niobium pentoxide (Nb2O5) (I4/mmm) / DFT (PBE) / enthalpy of formation -2.59 eV atom⁻¹ [experiment: Nb2O5 (phase not stated): formation enthalpy -1910 kJ/mol (298 K)]